Computed values

| Formula | Symmetry | Case | Method | Volume [Å³/atom] |
|---|---|---|---|---|
| MgBe₃SeTe₃ | R3m | -0.8% uniaxial strain parallel to [0001] | GFN1-xTB (tight binding) | 21.7 |